crystal	symmetry	case	functional	remark	E<sub>vac</sub> − E<sub>F</sub> [eV]
MnSb<sub>2</sub>Zr<sub>5</sub> (100) surface	I4/mcm, tetragonal	slab thickness = 11.0 Å	DFT (PBEsol)	-	4.03
Co<sub>3</sub>Ni (11-20) surface	R-3m, rhombohedral	slab thickness = 3.7 Å	r²SCAN+rVV10	-	4.34
SbScTi<sub>2</sub> (110) surface	Cmcm, orthorhombic	slab thickness = 7.8 Å	DFT (r2SCAN)	-	3.61
AsBi<sub>2</sub>S (11-20) surface	R-3m, rhombohedral	slab thickness = 8.0 Å	DFT (r2SCAN)	-	4.05
GaPt<sub>2</sub>Si (001) surface	P2<sub>1</sub>/m, monoclinic	slab thickness = 18.7 Å	r²SCAN+SOC	-	4.16
Au3InSb2	I4/mmm	(110) surface, 8.4 Å film	r²SCAN+D3(BJ)	-	4.38
CoGaGe	P4/nmm	(100) surface, 3.9 Å film	DFT-LDA	-	4.73
Ga<sub>2</sub>Hf<sub>2</sub>Ti (100) surface	P4/mbm, tetragonal	slab thickness = 3.5 Å	hybrid DFT (HSE06)	-	4.12
NiScTi (001) surface	Pnma, orthorhombic	slab thickness = 7.3 Å	hybrid DFT (HSE06)	-	2.71
SnAs	-	(100) film, about 8 Å thick	DFT (PBEsol)	-	4.54
AuPb3	I-42m	(110) surface, 8.5 Å film	DFT-LDA	-	4.03
GaHf<sub>2</sub>N (11-20) surface	R-3m, rhombohedral	slab thickness = 7.9 Å	DFT (PBEsol)	-	3.54
NbSiSb	P4/nmm	(100) surface, 5.4 Å film	DFT (r2SCAN)	-	4.40
Ba4PtP	-	(001) film, about 10 Å thick (on the ordered crystal's own axes), with Rh for the outermost Pt	DFT (r2SCAN)	doubtful	2.26
YScPd4Sn2	R-3m	(11-20) surface, 11.6 Å film	DFT (PBEsol)	-	3.77
AgBrCl	-	neutral Br-site vacancy in a sheet, calculated in a cell of 36 atoms	hybrid DFT (HSE06)	doubtful: the run may have ended in a false, metastable or unconverged electronic or spin state	6.97